## Ho3Ni6Ga2 in No. 229
DFT-r2SCAN results
average volume per atom: 15 Å³ per atom

## GaSb in No. 166
r2SCAN+rVV10 results
K0: 54 GPa
experimental value: GaSb (zincblende, F-43m): bulk modulus = 57 GPa

## Hf3Ni6P5 in Pmmn
DFT-r2SCAN results
average volume per atom: 13 Å³ per atom

## K2PbZrS4 in No. 10
r2SCAN+rVV10 results
electron effective mass: 0.77 m₀

## SrGa2S4 in No. 66
DFT-r2SCAN results
density of states effective mass for electrons: 0.49 m₀
effective conduction band density of states (300 K): 8.5e+18 cm^-3
energy difference between the first and second conduction bands: 0.83 eV
hole mass: 0.99 m₀
hole density-of-states effective mass: 2.7 m₀
effective density of states in the valence band at 300 K: 1.1e+20 cm^-3

## Ca3Mg2Ga4 in C2/m
DFT-r2SCAN results
density of states at the Fermi level: 0.39 per eV per atom

## K2PbUCl8 in No. 10
DFT-HSE06 results
calculated direct gap Eg^dir: 2.85 eV

## BaCrN3 in No. 11
DFT-r2SCAN results
elastic tensor component C44: 40.3 GPa
elastic tensor component C55: 36.2 GPa
elastic tensor component C66: 40.4 GPa
elastic tensor component C15: 16.9 GPa
elastic tensor component C25: 1.1 GPa
elastic tensor component C35: 4.7 GPa

## LaRhGe in No. 14
DFT-r2SCAN results
C_abs/V of a small sphere in water (400–700 nm): 13 μm²/μm³
C_abs/V of a small sphere in water (700–1350 nm): 4.4 μm²/μm³

## ZrIrAs in No. 44
DFT-r2SCAN results
plasma energy ħω_p: 3.56 eV
RMS Fermi velocity: 5.09 ×10⁵ m/s
interconnect figure of merit ρλ: 20.6 ×10⁻¹⁶ Ω m²
smallest intraband plasma frequency: 3.30 eV
largest intraband plasma frequency: 3.72 eV
ρλ along the most favorable axis: 18.6 ×10⁻¹⁶ Ω m²

## Ta4CoNi in No. 124
DFT-r2SCAN results
plasma energy ħω_p: 3.35 eV
RMS Fermi velocity: 2.56 ×10⁵ m/s
interconnect figure of merit ρλ: 12.5 ×10⁻¹⁶ Ω m²
smallest intraband plasma frequency: 3.19 eV
largest intraband plasma frequency: 3.66 eV
ρλ along the most favorable axis: 10.5 ×10⁻¹⁶ Ω m²

## Pt5Zn2Si in No. 55
DFT-r2SCAN results
average Bader volume per Pt atom: 17.5 Å3
average Bader volume per Zn atom: 9.7 Å3
average Bader volume per Si atom: 8.3 Å3

## CoPd4Pt in No. 12
DFT-r2SCAN results
remark: metallic, and in good metals electrons carry most of the heat
bulk-to-shear modulus ratio: 2.73
longitudinal sound velocity: 4.71 km/s
transverse wave speed cT: 2.34 km/s
average sound speed v_avg: 2.62 km/s
Debye temp.: 320 K
glass limit of κ_lat: 0.88 W/m-K

## Sr2YPtO6 in No. 225
DFT-r2SCAN results
interband ε2 at 3 eV: 0.11
interband ε2 at 5 eV: 3.0

## Ca2Cu3AgGe4 in No. 115
DFT-r2SCAN results
width of the hyperbolic frequency range: 0.00 eV
mean interband ε″ (800–2500 nm): 30

## Sc2CuSb in Amm2
DFT-r2SCAN results
5p-projected electron count per Sb site in the occupied bands: 4.1
band center ε_5p − EF of occupied Sb states: -3.50 eV